With r²SCAN with HSE06's shift, we obtain for amorphous Sn63Al32Zn5 oxide (remark: a learned potential made the glass) a calculated Tauc band gap of 2.79 eV and an optical constant n at 633 nm of 1.965.